First-principles data

- MgAg2SiS4 (I-4): GGA-PBEsol formation energy -0.67 eV/atom